* α-VIr, ε_[010] = -1.2%, uniaxial: DFT (PBEsol) calculated bandgap energy 0.0 eV
* Sr2ScAlO6 (Fm-3m): OFR2 DOS within ~0.2 eV of E_F 0.782 states/eV per atom
* trigonal ordered AuGaS1.5Se0.5 (P3m1), external pressure of 3 GPa: optPBE-vdW DOS within ~0.2 eV of E_F 0.353 states/eV per atom
* Co2NiSi3 (C2/m): DFT (PBEsol) DOS within ~0.2 eV of E_F 0.579 states/eV per atom
* tetragonal YScCu2O2Te2 (P4mm): DFT (r2SCAN) heat of formation -1.9 eV atom⁻¹
* Ag3P (Pmmn): MACE-MPA-0 (machine-learned potential) (remark: without LO-TO splitting) highest Γ-point phonon frequency 177 cm-1
* cubic La2NiZn (Fm-3m): DFT (PBEsol) θ_D from the mean sound velocity 173.2 K
* orthorhombic ordered Ca2Al0.5Ga1.5O5 (Fmm2): DFT-LDA (remark: doubtful: it includes the strain energy of another functional's geometry) mixing enthalpy with respect to Fmmm Ca2Al2O5 and Fmmm Ca2Ga2O5 10.76 meV/atom